First-principles data

With HSE, we obtain for SrCd5 (P6/mmm) a volume of 26.5 Å³ per atom.
With LAK, we obtain for BeZnBr4 (I222, no. 23) (remark: doubtful: it includes the strain energy of another functional's geometry) an E_f of -1.24 eV per atom.
With PET-MAD-S 1.6+D3(BJ) (machine-learned potential), we obtain for ScInSe3 (P2_1/m, no. 11) a volume of 27.1 Å³ per atom.
Calculations on V2GaC (R3m, no. 160) with r²SCAN yield a density of states within about 0.2 eV of the Fermi energy of 0.526 states/eV per atom, an avg. Fermi velocity v_F of 3.262 10⁵ m/s, a ħω_p (directional average) of 4.052 eV, an unscreened plasma energy in the basal plane of 4.726 eV, a ħω_p,c of 2.142 eV and a directionally averaged resistivity–mean free path product of 12.25 10⁻¹⁶ Ω m².
Calculations on IrRhZnAl (F-43m, no. 216) with r²SCAN (remark: without LO-TO splitting) yield a top zone-centre optical mode of 312 cm⁻¹.
Calculations on HfSn2S6 (R-3) (at 2 GPa) with PET-OMAD-S+D3(BJ) (machine-learned potential) yield a volume of 20.1 Å³ per atom.
Calculations on Ta3CrMo2Co3Pt3 (P-1, no. 2) with PET-OMat-S (machine-learned potential) yield a volume of 14.5 Å³ per atom.
With GGA-PBEsol, we obtain for orthorhombic LaInO3 (Pnma, no. 62) (-2.25% uniaxial strain along [100]) a total energy per atom referenced to zero strain of 3.319 meV atom⁻¹ and a uniaxial stress (+ tensile, − compressive) of -3.334 GPa.
With PET-OMAD-S (machine-learned potential), we obtain for Ba2Ag (I4/mmm, no. 139) a bulk modulus K of 15 GPa.
With rVV10, we obtain for cinnabar-type HgO (+4.5% biaxial strain in the (11-20) plane, other dimensions held) a total energy per atom referenced to zero strain of 16.30 meV atom⁻¹ and an average in-plane normal stress (+ tensile, − compressive) of 3.099 GPa.
Calculations on SiCO4 (C222_1, no. 20) with DFT-LDA yield an E_f of -2.17 eV per atom.
Calculations on CdAlSiN3 (P2_1, no. 4) with PET-MAD-S 1.6 (machine-learned potential) yield a bulk modulus K of 192 GPa.
With GGA-PBEsol, we obtain for La6Al2O (Fm-3m, no. 225) (+1.5% uniaxial strain along [110]) (remark: without LO-TO splitting) a top zone-centre optical mode of 282 cm⁻¹.
With HSE12s+SOC, we obtain for Ti4TaWAl6 (C2/m, no. 12) a computed energy gap of 0.00 eV.
With r²SCAN, we obtain for Ga7Al (P-6m2, no. 187) an E_f of 0.15 eV per atom.
With GGA-PBEsol, we obtain for AgAuAlAsS4 (P1, no. 1) an E_f of -0.32 eV per atom.
With rSCAN, we obtain for RhAg (P-3m1, no. 164) (on the lattice of RhPd) a density of states within about 0.2 eV of the Fermi energy of 1.014 states/eV per atom and an avg. Fermi velocity v_F of 3.644 10⁵ m/s.
With BEEF-vdW, we obtain for TaWGe (P4/nmm, no. 129) a density of states within about 0.2 eV of the Fermi energy of 0.690 states/eV per atom.
With SevenNet-0+D3(BJ) (machine-learned potential), we obtain for BeCuGaS3 (Cm, no. 8) a VRH shear modulus G of 35.11 GPa, a VRH Young's modulus of 91.85 GPa, a Hill-averaged Poisson ratio of 0.308, an aggregate compressional wave velocity V_P of 5.672 km s⁻¹, an aggregate shear-wave velocity V_S of 2.987 km s⁻¹ and a Debye temperature from elastic wave velocities of 388.5 K.
Calculations on Al6P5As (C222, no. 21) with r²SCAN yield a distance from P to its farthest first-shell neighbor of 2.378 angstrom.
Calculations on ZrPd2Mg (P6_3/mmc, no. 194) with GGA-PBEsol yield a density of states within about 0.2 eV of the Fermi energy of 0.641 states/eV per atom, a VRH shear modulus G of 41.98 GPa, a VRH Young's modulus of 113.9 GPa, a stiffness matrix element C11 of 187.6 GPa, a stiffness matrix element C12 of 98.92 GPa and a stiffness matrix element C13 of 98.20 GPa.
With HSE, we obtain for Sr3CuAg2As3 (R32, no. 155) (at 6 GPa) a lowest ω_opt(Γ) (< 0 if imaginary) of 70.92 cm⁻¹.
With GGA-PBEsol, we obtain for AlIn2P3 (P6322) an E_f of -0.05 eV per atom.
Calculations on CaMnCr4Se8 (F-43m) (+1% uniaxial strain along [111]) with HSE (remark: without LO-TO splitting) yield a top zone-centre optical mode of 291 cm⁻¹.